With DFT-PBEsol, we obtain for ordered Ti$_{3}$Al$_{0.5}$In$_{0.5}$N in P4/mmm, tetragonal (on the lattice of Ti6TlInN2) a reflectance at 589 nm of 56.93 %, a refractive index at 589 nm of 4.207, an extinction coefficient at 589 nm of 3.458, a refractive index at 193 nm of 1.255 and an extinction coefficient at 193 nm of 2.460.